Simulation summary

Within r2SCAN, trigonal Co1 O6 Pd1 Sr1 [#162] is found to have a density of 4.929 g/cm³, a mean distance to the nearest neighbour of 1.961 Å, a lattice constant a of 4.998 Å and a lattice constant c of 10.87 Å.
cubic Co4 Fe4 Ga4 Nb1 Ta3 [#215] (-1.5% biaxial strain in the (111) plane) was studied in PBEsol (remark: doubtful), where its energy relative to the unstrained cell equals 8.260 meV/atom.
ScAgNiGa [P63mc] was studied in RPA@r2SCAN, where its energy of formation equals -0.39 eV/atom.
Within PET-OMat-S+D3(BJ) (machine-learned potential), CCl2Se4 [Pna21] is found to have a lowest optical phonon at the zone centre (negative if imaginary) of 14.22 cm⁻¹.